DFT results

GGA-PBEsol predicts that a substitutional Y impurity in face-centered cubic Ir (1 in 27) has an energy of substitution of -0.17 eV. DFT-LDA gives As replacing Sb (5-fold site) in a sheet of InSb2S4F (1 in 8) (remark: doubtful: it includes the strain energy of another functional's geometry) an energy of substitution of 0.45 eV. GGA-PBEsol gives S replacing N (site 4 of 7) in Zr2Ti2Cr3N7 (R3m) (4.76% S) a lattice parameter along the a axis of 3.071 Å, a cell parameter along the c axis of 50.95 Å, a mean dopant-site bond length (CN = 6) of 2.344 Å and a per-atom volume change ΔV/V0 of 2.812 %. GGA-PBEsol predicts that Pt replacing Ag (10-fold site) in CaAg6Ga4 (P-6m2) (1 in 18) has a density of states N(E) averaged over approximately EF ± 0.4 eV of 0.366 states/eV per atom. PBEsol+D3(BJ) gives La4B2O3N2 (Cm) (remark: doubtful: it includes the strain energy of another functional's geometry) an enthalpy of formation of -2.20 eV atom⁻¹. HISS predicts that Cs3AgF4(1 0 0) surface (Immm) (4.0 Å film) (remark: doubtful: it includes the strain energy of another functional's geometry) has a γ_surf of 0.12 J/m^2. WC predicts that the neutral Cu vacancy in a sheet of Cu2MoCl6 (36-atom cell) has a total magnetization of the cell of 7 μ_B and a largest on-site spin moment of 1.815 μ_B. GGA-PBEsol predicts that Cu3Au-type ZnPt3 has a density of states N(E) averaged over approximately EF ± 0.4 eV of 0.760 states/eV per atom, a Hill shear modulus of 84.97 GPa, a polycrystalline Young's modulus (Hill) of 228.7 GPa, an elastic stiffness constant C11 of 319.4 GPa, an elastic stiffness constant C12 of 210.3 GPa and an elastic stiffness constant C44 of 114.4 GPa. HSE predicts that In8SeS7 (Pm) has a theoretical max. energy gap near EF of 2.324 eV and a theoretical ε(lowest unoccupied) − ε(highest occupied) of 2.324 eV. WC gives SrCaMg4As2P2 (Cmmm) (remark: doubtful) a hole conductivity effective mass (directional harmonic mean) of 0.456 m₀. GGA-PBEsol gives Mg2Mn2TeSe3 (Fmm2) (remark: not the ground state) a magnetic moment per atom of 1.25 Bohr magnetons per atom. r²SCAN predicts that Si substituting for Sn in NiAs-type PtSn (P63/mmc) (1 in 24) has a density of states N(E) averaged over approximately EF ± 0.4 eV of 0.317 states/eV per atom.